DFT results

* CdAg2SiTe4 (I-4): DD-RSH-CAM with spin-orbit coupling calculated bandgap difference (lowest direct − fundamental, DD-RSH-CAM) 0.00 eV
* ordered Sc0.25Al0.75N (Cm): DD-RSH-CAM calculated bandgap difference (lowest direct − fundamental, DD-RSH-CAM) 0.04 eV